Q: What does r2SCAN+rVV10 give for the reaction Mg-O + H2 → Mg-H + H-O of one molecule with one Mg-O bond in MgSiO3 in non-crystalline form (at one 1.99 Å bond picked as typical, with the attacked Mg bonded to 5 O, and the leaving O to 1 Si and 2 Mg at angles of 121° and 145° to the bond, in the product) (remark: a learned potential made the glass; other bonds change too; the attacked bond doesn't fully break)?
A: The separation between the Mg under attack and the departing O is 2.02 Å, the Mg···H separation of the attacked centre and the guest molecule's attacking atom is 1.99 Å, the H(attacking)–H(transferred) distance is 3.31 Å and the O(leaving)–H(transferred) distance is 1.01 Å.